Computed values

DFT-r2SCAN predicts that substitutional Ti on the Sc site (site 1 of 3) in orthorhombic Pt$_2$Sc$_3$Mg (Pmc2$_1$) (1 out of 12) has a substitution energy of 0.87 eV.

PET-OMat-S (machine-learned potential) predicts that substitutional Ag on the Ti site in rhombohedral InTi$_3$N (R-3m) (1 out of 21) has a substitution energy of 2.12 eV.

SevenNet-0 (machine-learned potential) predicts that Pd substituting for Al (site 2 of 2) in D022 TaAl3 (I4/mmm) (1 in 27) has a substitution energy of -1.00 eV.

DFT-PBEsol predicts that substitutional Zn on the Al site in cubic AlMo$_6$Ti (Pm-3) (1 out of 4) has a substitution energy of 0.84 eV.